Calculated properties

crystal & system & method & remark & result \\
\hline
α-cristobalite SiO2(101) with 4.9 NH2 per nm² & reaction BuSH → SBu* + H* (by S-H scission, opening one of the surface's Si-O bonds; BuSH = butanethiol), 1.63 nm² cell & r²SCAN+rVV10 & not checked against measurements; the slab has a lower form; the surface is metastable, as it has a lower form & reaction energy to the adsorbed products, relative to the separated reactants 1.14 eV \\
bare (0001) face of ruthenium & reaction MoOF4 → MoF4* + O*, 1.01 nm² periodic slab model & RPBE//r²SCAN+rVV10 & not checked against measurements; a structure isn't fully relaxed; its electronic state is in doubt & reaction energy to the adsorbed products, relative to the separated reactants -0.01 eV \\
the reaction Mo((CH3)3CN)2(N(CH3)2)2* → Mo((CH3)3CN)2(N(CH3)2)* + N(CH3)2* on Mo(110) & - & rev-vdW-DF2 & this method puts whole depositions too far uphill & surface reaction energy ΔE, each adsorbate in its own cell -1.05 eV \\
decomposition of adsorbed Al(CH₃CH(CH₂)CH₃)F to surface-bound Al(CH₃CH(CH₂)CH₃) and an adsorbed fluorine atom on the Al/Ni-terminated (110) surface of NiAl & - & r²SCAN+rVV10//rev-vdW-DF2 & this method puts whole depositions too far uphill & surface reaction energy ΔE, each adsorbate in its own cell 0.86 eV \\